First-principles data

Crystal; Space group; Case; Theory; Remark; Substitution energy E_sub [eV]
Cd₂Sn₂As₃Sb; C2; P at the As position (site 1 of 2), 1 in 12; r²SCAN+SOC; doubtful: it includes the strain energy of another functional's geometry; 0.1
Mg3Nb6O11; P-3m1; Li substituting for Mg (4-fold site), 1 in 9; optB88-vdW; doubtful: it includes the strain energy of another functional's geometry; 0.8
beta-Mn-type Mo₃Al₂C; -; Cu at the Mo position, 1 in 12; MACE-MPA-0 (machine-learned potential); -; 0.9
CdSnPAs; I2₁2₁2₁; Sb at the As position, 1 in 8; r2SCAN meta-GGA; -; 0.5
BaSrAg2Sb2; P-3m1; As substituting for Sb, 1 in 8; r2SCAN meta-GGA; -; 0.0
Ca₄PBr₅; C2/m; Sb at the P position, 1 in 4; HSE06 hybrid DFT; -; 0.8
Ta₂N (tantalum heminitride); P3̄1m; Ag at the Ta position, 1 in 18; DFT (PBEsol); -; 3.4
Na3InCl6; R3; Mg substituting for Na (site 3 of 3), 1 in 9; MACE-MPA-0 (machine-learned potential); -; 0.4
Ti₂NbAl₃; Cmmm; Zn at the Al position (next to 4 Al, 2 Nb and 6 Ti), 1 in 18; SevenNet-0 (machine-learned potential); -; 0.4
Cu3Au-type Pd₃Sn; -; Zn at the Sn position, 1 in 8; HSE06 hybrid DFT; doubtful; 0.9
6H-carborundum; -; Be at the Si position (site 3 of 3), 1 in 24; PET-OMat-S (machine-learned potential); -; 3.3
Ag₂HfCl₆; -; Zn at the Ag position in a sheet, 1 in 8; PET-OMat-S+D3(BJ) (machine-learned potential); -; -0.3
stannite Cu₂HgSnTe₄; -; W at the Sn position, 1 in 4; MACE-MPA-0 (machine-learned potential); -; 2.4
BaMgAg₂In; I4̄m2; Cs at the Ba position, 1 in 5; MACE-MPA-0 (machine-learned potential); -; 1.5
Y₄Rh; I4̄2d; Pd at the Rh position, 1 in 6; DFT (PBEsol); -; 0.3
Sr2AlNbO6; Fm-3m; Ru substituting for Nb, 1 in 4; MACE-MPA-0+D3(BJ) (machine-learned potential); -; 6.6
GeSi12C; R3m; P substituting for Ge, 1 in 4; r²SCAN+SOC; doubtful: it includes the strain energy of another functional's geometry; 0.0
Ti₃Zn₂O; P4₁32; Cu at the Zn position, 1 in 8; r²SCAN+rVV10; -; 0.4
Hf3ZrS7Te; P3m1; Se substituting for S (site 4 of 7), 1 in 28; HSE06+D3(BJ); -; 0.5
TiCr2; Fd-3m; Be substituting for Cr, 1 in 16; PET-OMat-S (machine-learned potential); -; 0.4
Sr3Al3Ge2SbO14; P321; Na substituting for Sr, 1 in 6; PET-OMat-S (machine-learned potential); -; 4.3
Ga₇AlN₅P₃; P3m1; As at the N position (site 5 of 5), 1 in 15; r2SCAN meta-GGA; -; 1.5
HfAuIn; P6̄m2; Mg at the In position, 1 in 12; TM; doubtful: it includes the strain energy of another functional's geometry; 0.5
Ba3CrN3; P63/m; C substituting for N, 1 in 12; PET-OMat-S (machine-learned potential); -; 2.4
Pb₃Zr₂TiO₉; Amm2; Ta at the Zr position, 1 in 4; DFT (PBEsol); -; 1.8
RuSn₂; I4/mcm; Os at the Ru position, 1 in 8; mBEEF; doubtful: it includes the strain energy of another functional's geometry; 1.0
Cd₂Zn₂S₃Te; Pm; Ga at the Zn position (next to 3 S and 1 Te), 1 in 8; HSE06 hybrid DFT; doubtful: it includes the strain energy of another functional's geometry; 1.5
Ti₂Ag; I4/mmm; Pd at the Ag position, 1 in 9; optPBE-vdW; -; -1.1
BaLaAuTe₃; Cmcm; Mg at the Au position, 1 in 6; MACE-MPA-0 (machine-learned potential); -; -0.7
CdZn₅S₂Se₄; P3m1; Cl at the Se position (site 1 of 4), 1 in 12; WC; doubtful: it includes the strain energy of another functional's geometry; 1.2
Zn₆S₂Se₃Te; Cm; Sb at the Se position (site 2 of 3), 1 in 9; r2SCAN meta-GGA; -; 2.7
scheelite-type barium molybdate(VI); -; Cd at the Mo position, 1 in 4; HSE06 hybrid DFT; -; 12.0